Crystal	System	Theory	Remark	Average interatomic distance in the bonds that stretch [angstrom]
α-cristobalite SiO2(101) with 4.9 single silanols per nm²	band of the O-H stretch of weakly hydrogen-bonded OH bonded to Hf and Si (one mode per cell) at the reacting site after the step Al-O-H* + HfCl4 → Al-O-HfCl3* + HCl (earlier: AlMe3 monomer binds at O-H and loses Me as CH4, then H2O replaces the grafted group's Me with OH, releasing CH4 (twice)), 1.6 nm² cell	rev-vdW-DF2	the product may have lower forms	0.996